Computed values

crystal & space group & case & method & result \\
\hline
cubic hafnium carbide (HfC) & Fm$\bar{3}$m, No. 225 & osmium at the carbon position ($\mathrm{Os_{C}}$) & r²SCAN & net Bader charge of osmium -1.58 e; local magnetic moment on Os 0 Bohr magnetons; defect relaxation volume 17.1 Å^3; minimum Os-Hf distance 2.42 Å; minimum Os-C distance 2.93 Å \\
MoC & P-6m2 & Os migration by the interstitial mechanism & r²SCAN & net Bader charge of the Os atom in the transition state -0.21 e; local magnetic moment on Os in the transition state 0 Bohr magnetons; transition-state relaxation volume 24.5 Å^3; closest Os-C contact in the saddle-point configuration 1.95 Å; closest Os-Mo contact in the saddle-point configuration 2.31 Å \\
trigonal Ni$_{2}$Al$_{3}$ & P$\bar{3}$m1, No. 164 & osmium at the aluminum position ($\mathrm{Os_{Al}}$), energetically preferred site among the inequivalent ones & r²SCAN & net Bader charge of osmium -1.42 e; local magnetic moment on Os 0 Bohr magnetons; defect relaxation volume 0.2 Å^3; minimum Os-Ni distance 2.45 Å; minimum Os-Al distance 2.65 Å \\
cubic gold (Au) & Fm$\bar{3}$m, No. 225 & osmium diffusion by exchange with a vacancy, Au-site substitutional–vacancy pair, vacancy also on the Au site & r²SCAN & Bader charge of Os in the lowest-energy configuration 0.29 e; magnetic moment of Os in the lowest-energy state 0.96 Bohr magnetons; defect-induced volume change upon relaxation, lowest-energy state -9.6 Å^3; shortest Os-Au distance in the lowest-energy state 2.85 Å \\
MoP & P-6m2 & Os migration by the vacancy mechanism, on P's site, paired with a vacancy of P & r²SCAN & net Bader charge of the Os atom in the transition state -0.39 e; local magnetic moment on Os in the transition state 0 Bohr magnetons; transition-state relaxation volume 3.7 Å^3; closest Os-P contact in the saddle-point configuration 2.22 Å; closest Os-Mo contact in the saddle-point configuration 2.45 Å \\
hexagonal niobium diboride (NbB$_{2}$) & P6/mmm, No. 191 & osmium at the boron position ($\mathrm{Os_{B}}$) & r²SCAN & net Bader charge of osmium -1.36 e; local magnetic moment on Os 0 Bohr magnetons; defect relaxation volume 16.1 Å^3; minimum Os-B distance 1.99 Å \\
hexagonal niobium nitride (NbN) & P$\bar{6}$m2, No. 187 & osmium interstitial ($\mathrm{Os_{i}}$) & r²SCAN & net Bader charge of osmium -0.40 e; local magnetic moment on Os 0 Bohr magnetons; defect relaxation volume 25.3 Å^3; minimum Os-N distance 1.90 Å; minimum Os-Nb distance 2.32 Å \\